SiMe3Cl adsorbed on β-Si3N4(0001) with 6.0 OH and 6.0 NH per nm², coverage 0.67 per nm², intact by HSE06-D3//r2SCAN+rVV10 (remark: not checked against measurements; the surface is metastable, as it has a lower form) => adsorption energy E_ads (negative = exothermic) -0.51 eV
isolated slab with 6 metal-atom layers built from bulk ferroelectric Pca21 HfO2 in the (001) orientation, polar axis c, 1×2 cell, with 2 × (OH⁻ added on the positive face and H⁺ added on the negative face), doped with 1 Ce for Hf per 52 Å² cell, dopants in the middle layers by LDA on r2SCAN+rVV10 geometries (remark: not checked against measurements; includes a lasting rearrangement of the host) => solution energy (taking up fluorite CeO2 and giving off monoclinic HfO2) 0.407 eV per Ce
otherwise H-covered In0.25Ga0.75N(0001), reaction NH2* + H* → NH3(g) (recombinative desorption) at two neighbouring top atoms (Ga-NH2 and Ga-H), H on three top atoms in four, 1.11 nm² cell by rev-vdW-DF2//r2SCAN+rVV10 (remark: r2SCAN+rVV10 missed its lab check on barriers; one random arrangement of the alloy) => activation energy barrier (Ea) 1.18 eV, Eb,rev referenced to the adsorbed products 0.53 eV, Ea,overall incl. desorption (largest energy increase from any state to a later one) 2.16 eV
amorphous InGaZnO4 quenched at 3 K/ps, O atom (bonded to 1 In, 1 Ga and 1 Zn; 2.64 Å from the defect) at interstitial H (charge -1; as H on metal; nearest metals Zn at 1.7 Å, Zn at 1.9 Å, In at 2.2 Å, Ga at 2.7 Å and Ga at 3.1 Å) by LAK on r2SCAN geometries (remark: such values missed their lab check; a learned potential made the glass; usually not the lowest form at this charge; includes a lasting rearrangement of the glass) => electric quadrupole coupling constant C_Q of the O-17 nucleus 5.06 MHz
Nb2CS MAX phase, r2SCAN-optimized geometry by r2SCAN + Boltzmann transport with a constant mean free path (remark: not checked against measurements) => transverse orbital magnetoresistance Δρ/ρ at Bλ = 100 T nm (averaged over three axes) 2.0 %, transverse orbital magnetoresistance Δρ/ρ at Bλ = 1000 T nm (averaged over three axes) 52 %, longitudinal Lorentz-force magnetoresistance Δρ/ρ0 (three-axis mean, B × mean free path = 100 T nm) 0.58 %, longitudinal Lorentz-force magnetoresistance Δρ/ρ0 (three-axis mean, B × mean free path = 1000 T nm) 11 %
intermediate in the gas-phase ligand-exchange reaction Ni(CH2CHCH2)2 + BH3 → NiH(CH2CHCH2) + BH2CH2CHCH2, singlet, with both the reactant and the product bonds by ωB97X-D3(BJ) => Ni-C internuclear distance for the bond broken in going from reactants to products 2.16 Å, Mayer bond order of the Ni–C bond broken in the reaction 0.85, B-H internuclear distance for the bond broken in going from reactants to products 1.32 Å, Mayer bond order of the B–H bond broken in the reaction 0.58, Ni–H distance (bond formed in the reaction) 1.65 Å, Mayer bond order of the Ni–H bond formed in the reaction 0.39
tetragonal tungsten disilicide [I4/mmm, No. 139], vacancy-mediated Ni diffusion, Si-site substitutional–vacancy pair, vacancy also on the Si site by PBEsol on r2SCAN geometries (remark: not checked against measurements; may not be converged with the cell's size; a lower, disordered structure isn't counted) => solute–vacancy binding energy (positive = attractive) -0.38 eV
gas-phase ion-pair formation e⁻ + Ge(iPr)Cl3 → GeCl3⁻ + iPr⁺ + e⁻ by ωB97M-V//ωB97X-D3(BJ) (remark: not checked against measurements) => thermodynamic threshold (T = 0 K) 6.51 eV
4H-silicon carbide [P63mc, No. 186], nearest-neighbor Mg_Si–O_i pair, 4H polytype, charge state 0, point group Cs by RPBE at r2SCAN's lattice => bond length r(O–C) in the defect centre 1.327 Å
V_O at the 180° domain wall parallel to (010) in the polar orthorhombic Pca2₁ phase of HfO2, local Pbca stacking, sign-flipped tetragonal mode, zero polar-layer offset, charge state +1, defect at x = 0.25, y = 0.25, z = 0.25 in the nonpolar parent cell, O site of coordination number 4, 53 Å² of wall per defect by PBEsol on r2SCAN+rVV10 geometries (remark: not checked against measurements; uncorrected for its images' field, which can attract the wall) => defect–wall interaction energy, with attraction counted as positive -0.001 eV, absolute value of the defect energy difference between the two domains 0.000 eV
S–Rh pair (neutral atoms, isolated), for the lowest-energy unrestricted determinant found by scalar-relativistic r2SCAN => Nα − Nβ at R = 0.7 Å 1, Nα − Nβ at R = 0.8 Å 1, Nα − Nβ at R = 0.9 Å 3, Nα − Nβ at R = 1 Å 3, Nα − Nβ at R = 1.1 Å 3, Nα − Nβ at R = 1.2 Å 3
Hf0.5Zr0.5O2 (Pca2₁) doped with C at 3.12% of the cation sublattice, fully relaxed, one Zr16Hf15CO64 SQS, uniform switching through the tetragonal P4_2/nmc structure by DFT-LDA (remark: not checked against measurements; the tetragonal structure is distorted) => polarization switching barrier 85.3 meV per formula unit, energy of the polarization-reversed state with respect to the starting state, for a fixed dopant arrangement -0.3 meV per formula unit, c-axis spontaneous polarization, half the polarization change on switching 53.9 μC/cm2